Computed values

1. Cr2(PO4)(P2O7) in C2/c: r²SCAN+U (remark: may be too low, without LO-TO splitting) highest lattice vibrational frequency 1143 cm⁻¹
2. tetragonal CaFeAsF: r2SCAN meta-GGA highest lattice vibrational frequency 426 cm⁻¹, highest zone-center longitudinal optical phonon frequency 421 cm⁻¹, average phonon frequency 203 cm⁻¹, Debye characteristic temperature from the first moment of the phonon spectrum 389 K, largest phonon band gap 0 cm⁻¹, E_ZPE 37.7 meV/atom
3. NaMn(SCN)3·3H2O in P-3: r²SCAN+rVV10 highest lattice vibrational frequency 3709 cm⁻¹, highest zone-center longitudinal optical phonon frequency 3709 cm⁻¹, average phonon frequency 790 cm⁻¹, Debye characteristic temperature from the first moment of the phonon spectrum 1516 K, largest phonon band gap 1401 cm⁻¹, E_ZPE 147.0 meV/atom
4. Y6Pt13Ga4 in Im-3m: r2SCAN meta-GGA highest lattice vibrational frequency 240 cm⁻¹, average phonon frequency 125 cm⁻¹, Debye characteristic temperature from the first moment of the phonon spectrum 239 K, largest phonon band gap 46 cm⁻¹, E_ZPE 23.2 meV/atom, specific heat c_v at 298 K 0.165 J g⁻¹ K⁻¹
5. Fe3SnGe in R-3m: r2SCAN meta-GGA highest lattice vibrational frequency 280 cm⁻¹, average phonon frequency 175 cm⁻¹, Debye characteristic temperature from the first moment of the phonon spectrum 335 K, largest phonon band gap 0 cm⁻¹, E_ZPE 32.5 meV/atom, specific heat c_v at 298 K 0.326 J g⁻¹ K⁻¹
6. YCuSe2 in C2/m: r2SCAN meta-GGA highest lattice vibrational frequency 242 cm⁻¹, highest zone-center longitudinal optical phonon frequency 235 cm⁻¹, average phonon frequency 137 cm⁻¹, Debye characteristic temperature from the first moment of the phonon spectrum 262 K, largest phonon band gap 0 cm⁻¹, E_ZPE 25.4 meV/atom
7. La2CoHfO6 in P21/c: r²SCAN+U highest lattice vibrational frequency 692 cm⁻¹, average phonon frequency 293 cm⁻¹, Debye characteristic temperature from the first moment of the phonon spectrum 561 K, largest phonon band gap 58 cm⁻¹, E_ZPE 54.4 meV/atom, specific heat c_v at 298 K 0.337 J g⁻¹ K⁻¹
8. artroeite (PbAl(OH)2F3): r²SCAN+rVV10 highest lattice vibrational frequency 3562 cm⁻¹, highest zone-center longitudinal optical phonon frequency 3562 cm⁻¹, average phonon frequency 639 cm⁻¹, Debye characteristic temperature from the first moment of the phonon spectrum 1227 K, largest phonon band gap 2380 cm⁻¹, E_ZPE 118.9 meV/atom
9. Ba2Cu3O5 in Immm: r2SCAN meta-GGA (remark: may be too low, without LO-TO splitting) highest lattice vibrational frequency 520 cm⁻¹
10. NdNi2Al3 in P6/mmm: r2SCAN meta-GGA highest lattice vibrational frequency 460 cm⁻¹, average phonon frequency 204 cm⁻¹, Debye characteristic temperature from the first moment of the phonon spectrum 391 K, largest phonon band gap 0 cm⁻¹, E_ZPE 38.0 meV/atom, specific heat c_v at 298 K 0.398 J g⁻¹ K⁻¹
11. BaAu2P4 in Fddd: r2SCAN meta-GGA highest lattice vibrational frequency 454 cm⁻¹, average phonon frequency 202 cm⁻¹, Debye characteristic temperature from the first moment of the phonon spectrum 388 K, largest phonon band gap 71 cm⁻¹, E_ZPE 37.7 meV/atom, specific heat c_v at 298 K 0.239 J g⁻¹ K⁻¹
12. CaCr2O7 in P2_1: r2SCAN meta-GGA highest lattice vibrational frequency 1077 cm⁻¹, highest zone-center longitudinal optical phonon frequency 1077 cm⁻¹, average phonon frequency 409 cm⁻¹, Debye characteristic temperature from the first moment of the phonon spectrum 784 K, largest phonon band gap 242 cm⁻¹, E_ZPE 76.0 meV/atom
13. Zr5AgSb3 in P6_3/mcm: r2SCAN meta-GGA highest lattice vibrational frequency 254 cm⁻¹, average phonon frequency 144 cm⁻¹, Debye characteristic temperature from the first moment of the phonon spectrum 276 K, largest phonon band gap 0 cm⁻¹, E_ZPE 26.7 meV/atom, specific heat c_v at 298 K 0.231 J g⁻¹ K⁻¹
14. ω-Hf: r2SCAN meta-GGA highest lattice vibrational frequency 165 cm⁻¹, average phonon frequency 107 cm⁻¹, Debye characteristic temperature from the first moment of the phonon spectrum 205 K, largest phonon band gap 0 cm⁻¹, E_ZPE 19.8 meV/atom, specific heat c_v at 298 K 0.136 J g⁻¹ K⁻¹ [lab value: Hf (phase not stated): Debye temperature 262 K (4.62 K, calorimetric)]
15. PdSiSe3 in C2/m: r²SCAN+rVV10 highest lattice vibrational frequency 467 cm⁻¹, highest zone-center longitudinal optical phonon frequency 467 cm⁻¹, average phonon frequency 197 cm⁻¹, Debye characteristic temperature from the first moment of the phonon spectrum 377 K, largest phonon band gap 89 cm⁻¹, E_ZPE 36.6 meV/atom
16. Sn3As2Te2S4 in R-3m: r²SCAN+rVV10 (remark: has imaginary modes; may be too low, without LO-TO splitting) highest lattice vibrational frequency 240 cm⁻¹